Simulation summary

- the reaction Al(Me-amd)Cl2* → AlCl2* + Me-amd* on Al/Cu-terminated θ-CuAl2(101), Me-amd: N,N'-dimethylacetamidinate: r2SCAN+rVV10//rev-vdW-DF2 (remark: this method puts whole depositions too far uphill) ΔE of reaction with adsorbates at infinite separation 0.60 eV
- hydrogenated amorphous silicon carbide (SiC:H) with 42% H (modelled as Si40C44H60), reaction Si-C + CH3OH → Si-OCH3 + H-C of one molecule with one Si-C bond, at one 1.89 Å bond picked as typical, with the attacked Si bonded to 4 C, and the leaving C to 2 H and 2 Si at angles of 105°, 107° and 115° to the bond: r2SCAN on r2SCAN+rVV10 geometries (remark: the same calculation in r2SCAN+rVV10 missed its lab check on reaction energies; the glass is a bond-switching model; other bonds change too) ΔE_r with respect to the isolated gas molecule and the empty glass host (exothermic if < 0) 1.78 eV
- (110)-oriented germanium in which every top surface atom carries one H atom, etch step (*Ge)(*GeH)GeF2 + HF(g) + H2O(g) → (*GeH)GeF3 + *GeH + H2O(g) (HF breaking the Ge-Ge back bond, with H2O as the proton's relay; once the site has reacted with 1 HF), 1.36 nm² cell: HSE06-D3(BJ)//r2SCAN+rVV10 (remark: not checked against measurements; other bonds change too) overall reaction energy (isolated reactants to isolated products) 0.86 eV, ΔE (separated reactants → adsorbed products) 0.57 eV
- surface reaction SiH₂OC(CH₃)(CHC(CH₃)(O))_ads → acac_ads + SiH₂_ads on Pt(111), acac: acetylacetonate: r2SCAN+rVV10//rev-vdW-DF2 (remark: not checked against measurements) ΔE of reaction with adsorbates at infinite separation 0.45 eV
- surface reaction Si₂H₆_ad → SiH₃SiH₂_ad + H_ad on Si-terminated NiSi₂(111) in the presence of 15.6 coadsorbed Ni per nm², 1.15 nm² cell: r2SCAN+rVV10//rev-vdW-DF2 (remark: not checked against measurements; the surface itself rearranges; an adsorbate has partly split) ΔE of reaction with adsorbates at infinite separation 0.31 eV
- organosilicate glass (SiCOH) with one methyl group to each Si (modelled as Si22C22O33H66), reaction Si-O + H2S → Si-SH + H-O of one molecule with one Si-O bond, at one 1.64 Å bond picked for a low transition state, with the attacked Si bonded to 3 O and 1 C, and the leaving O to 2 Si at an angle of 127° to the bond: PBE0-D3(BJ) on r2SCAN+rVV10 geometries (remark: the same calculation in r2SCAN+rVV10 missed its lab check on reaction energies; the glass is a bond-switching model) ΔE_r with respect to the isolated gas molecule and the empty glass host (exothermic if < 0) 0.44 eV
- the reaction RuH2(PF3)* → RuH(PF3)* + H* on Al/Ru-terminated RuAl(110): optB88-vdW//rev-vdW-DF2 (remark: this method puts whole depositions too far uphill; a ligand is bound by another atom than usual) ΔE of reaction with adsorbates at infinite separation -0.35 eV
- Ti(C₆H₆)₂(NH₃)* → Ti(C₆H₆)₂* + NH₃* on N/Ti-terminated TiN(100): optB88-vdW//rev-vdW-DF2 (remark: this method puts whole depositions too far uphill) ΔE of reaction with adsorbates at infinite separation -0.82 eV
- Si₃H₈* → SiH₃SiHSiH₃* + H* on the Ni/Si-terminated NiSi(010) surface (lattice parameters b < a < c): rev-vdW-DF2 (remark: not checked against measurements; an adsorbate has partly split; the surface itself rearranges) ΔE of reaction with adsorbates at infinite separation -0.97 eV
- loss of one H atom from adsorbed CH₃CH₂I to the Mo(110) surface, leaving CH₃CHI* and H*, at a chlorine precoverage of 8.9 atoms per nm², 1.12 nm² cell: r2SCAN+rVV10//rev-vdW-DF2 (remark: not checked against measurements; the layer rearranges into a higher form than its reference, and a lower one may exist) ΔE of reaction with adsorbates at infinite separation 1.28 eV
- RhCl(CO)(a) → RhCl(a) + CO(a) on the rhodium (100) surface: r2SCAN+rVV10//rev-vdW-DF2 (remark: this method puts whole depositions too far uphill) ΔE of reaction with adsorbates at infinite separation 0.17 eV
- Si₃H₈* + F* → SiH₃SiH₂SiH₂* + HF* step on the (110) facet of tetragonal-phase MoSi₂ with Mo/Si termination: optB88-vdW//rev-vdW-DF2 (remark: not checked against measurements; an adsorbate has partly split; a bond is so stretched that an adsorbate may be little more than its pieces) ΔE of reaction with adsorbates at infinite separation 0.91 eV
- NH₂* + O* → NH* + OH* at the Si-terminated (021) facet of ZrSi₂, Miller indices referred to axes c < a < b: optB88-vdW//rev-vdW-DF2 (remark: not checked against measurements) ΔE of reaction with adsorbates at infinite separation 0.55 eV
- amorphous SrTiO₃ network, reaction Sr-O + H2 → Sr-H + H-O of one molecule with one Sr-O bond, mean over 3 typical bonds: rev-vdW-DF2 on r2SCAN+rVV10 geometries (remark: the same calculation in r2SCAN+rVV10 missed its lab check on reaction energies; a learned potential made the glass; the search is unsure in glasses with a metal; reducing the cations instead may be far more favourable; many such bonds gave no path; at some sites the attacked bond doesn't fully break) ΔE_r with respect to the isolated gas molecule and the empty glass host (exothermic if < 0) 1.30 eV
- Ti(CH₃CH(CH₃)O)* → Ti* + CH₃CH(CH₃)O* over the Si/Ti-terminated Ti₅Si₃ (0001) surface: r2SCAN+rVV10//rev-vdW-DF2 (remark: this method puts whole depositions too far uphill; run without spin, with rev-vdW-DF2's change with spin added; the program warned about an electronic state) ΔE of reaction with adsorbates at infinite separation -0.48 eV
- amorphous SiO₂ surface bearing 1.4 free OH groups per square nanometer, etch step (*O)2SiF2 + HF(g) + H2O(g) → (*O)SiF3 + *OH + H2O(g) (HF breaking the Si-O back bond, with H2O as the proton's relay; once the site has reacted with 1 HF), at the Si that starts bonded to F at 1.58, F at 1.58, O at 1.59 and O at 1.61 Å, whose 1.61 Å bond breaks, 1.45 nm² cell: HSE06-D3(BJ)//r2SCAN+rVV10 (remark: not checked against measurements; one patch of a glass that a learned potential made; one site of one small amorphous model; other bonds change too; the surface is metastable, as it has a lower form) overall reaction energy (isolated reactants to isolated products) -0.83 eV, desorption energy E_des of the volatile product 0.54 eV
- non-crystalline SiOₓ of composition x = 1.75 (Si₄₀O₇₀ cell), reaction Si-Si + HBr → Si-Br + H-Si of one molecule with one Si-Si bond, lowest found in a search over such bonds: r2SCAN on r2SCAN+rVV10 geometries (remark: the same calculation in r2SCAN+rVV10 missed its lab check on reaction energies; the glass is a bond-switching model) ΔE_r with respect to the isolated gas molecule and the empty glass host (exothermic if < 0) -0.60 eV
- C–SiCl₂ bond scission in cyclo[CH(SiCl₂)CHCHCHCH]* giving (Cp)* + SiCl₂* on Si/Ti-terminated C54-TiSi₂(131) (lattice axes a < b < c): RPBE//rev-vdW-DF2 (remark: not checked against measurements) ΔE of reaction with adsorbates at infinite separation -1.45 eV
- amorphous MgSiO₃ network, reaction Mg-O + HCl → Mg-Cl + H-O of one molecule with one Mg-O bond, at one 1.91 Å bond picked for a low transition state, with the attacked Mg bonded to 5 O, and the leaving O to 1 Si and 2 Mg at angles of 88° and 170° to the bond: r2SCAN+rVV10 (remark: this method missed its lab check on reaction energies; a learned potential made the glass; other bonds change too; the search is unsure in glasses with a metal; the molecule falls apart with no barrier; the attacked bond doesn't fully break) ΔE_r with respect to the isolated gas molecule and the empty glass host (exothermic if < 0) -1.35 eV
- the reaction Ta((CH3)3CN)(N(CH3)2)2(NH2)* → Ta((CH3)3CN)(N(CH3)2)2* + NH2* on N-terminated ε-TaN(10-11): RPBE//rev-vdW-DF2 (remark: this method puts whole depositions too far uphill) ΔE of reaction with adsorbates at infinite separation -1.02 eV
- the reaction Zr(CH3O)(MeCp)2(CH3)* → Zr(cyclo[C(CH2)CHCHCHCH])(CH3O)(MeCp)(CH3)* + H* on Al-terminated D023-ZrAl3(110): r2SCAN+rVV10//rev-vdW-DF2 (remark: this method puts whole depositions too far uphill) ΔE of reaction with adsorbates at infinite separation -0.02 eV
- reaction Al(C2H5)(hfac)* → Al(hfac)* + C2H5* on Al/Cu-terminated η2-CuAl(001) (axes b < c < a), hfac: hexafluoroacetylacetonate: r2SCAN+rVV10//rev-vdW-DF2 (remark: this method puts whole depositions too far uphill) ΔE of reaction with adsorbates at infinite separation 0.78 eV
- reaction Ru(C2H5)Cp(CO)2* → Ru(C2H5)(CO)2* + (Cp)* on Ru(10-11): rev-vdW-DF2 (remark: this method puts whole depositions too far uphill) ΔE of reaction with adsorbates at infinite separation -1.52 eV
- reaction AlH2(iPr-amd)* → AlH2* + iPr-amd* on Al-terminated Ni2Al3(10-11), iPr-amd: N,N'-diisopropylacetamidinate: RPBE//rev-vdW-DF2 (remark: this method puts whole depositions too far uphill) ΔE of reaction with adsorbates at infinite separation -0.86 eV
- reaction Co(tmeda)Cl2* + O* → Co(CH3N(CH3)CH2CHN(CH3)CH3)Cl2* + OH* on Co(0001), tmeda: tetramethylethylenediamine: RPBE//rev-vdW-DF2 (remark: this method puts whole depositions too far uphill; a bond is so stretched that an adsorbate may be little more than its pieces) ΔE of reaction with adsorbates at infinite separation 1.66 eV
- amorphous GeSe network, reaction Ge-Se + HF → Ge-F + H-Se of one molecule with one Ge-Se bond, at one 2.37 Å bond picked for a low transition state, with the attacked Ge bonded to 2 Se and 2 Ge, and the leaving Se to 2 Ge at an angle of 113° to the bond: r2SCAN on r2SCAN+rVV10 geometries (remark: the same calculation in r2SCAN+rVV10 missed its lab check on reaction energies; a learned potential made the glass; the attacked bond doesn't fully break) ΔE_r with respect to the isolated gas molecule and the empty glass host (exothermic if < 0) 0.27 eV
- clean GaSb(110) surface, etch step *Ga + *SbH2 + HF(g) → *Ga-F + SbH3(g) (HF turning SbH2 into SbH3; once the site has reacted with 2 HF), 1.58 nm² cell: ωB97M-V//r2SCAN+rVV10 (remark: not checked against measurements; other bonds change too; the reference surface relaxed to a lower form) overall reaction energy at the most favorable site found, separated reactants to separated products -0.07 eV
- Si₀.₅Ge₀.₅(100)-2×1 capped with one F per dimer atom, etch step (*Si)SiF3 + *Ge-F → *Si + *Ge + SiF4(g) (SiF4 leaving, with a neighbour's F; once the site has reacted with 2 F2), at a site where one Si atom starts bonded to F at 1.56, F at 1.59, F at 1.60, Si at 2.34 Å, 1.22 nm² cell: HSE06-D3(BJ)//r2SCAN+rVV10 (remark: not checked against measurements; one random arrangement of the alloy; the atom is taken from another neighbour than the equation's) reaction energy to the separated products, at the best site found 0.01 eV
- reaction IrCl* → Ir* + Cl* on Al/Ir-terminated IrAl(110) precovered with 6.8 Al(CH3) per nm², 1.02 nm² cell: RPBE//rev-vdW-DF2 (remark: this method puts whole depositions too far uphill; the layer rearranges into a higher form than its reference, and a lower one may exist; an adsorbed state may be short-lived) ΔE of reaction with adsorbates at infinite separation 1.99 eV
- the reaction Ni(CH3N(CH3)CH2CHN(CH3)CH3)Cl2* → NiCl2* + CH3N(CH3)CH2CHN(CH3)CH3* on Ni(111): RPBE//rev-vdW-DF2 (remark: this method puts whole depositions too far uphill) ΔE of reaction with adsorbates at infinite separation 0.14 eV
- decomposition HCOOH* → HCO* + OH* at 1.6 (EtCp) nm⁻² precoverage on Ir(211), 1.82 nm² cell: rev-vdW-DF2 (remark: not checked against measurements) ΔE of reaction with adsorbates at infinite separation -0.85 eV
- clean MgO(100) surface, ligand transfer O* + BBr3 → O-BBr2* + Br*, which hands Br to a top Mg atom (originally bonded to 5 O), 1.41 nm² cell: ωB97M-V//r2SCAN+rVV10 (remark: not checked against measurements; the ligand ends on another atom) reaction energy from the separated reactants to the product -1.78 eV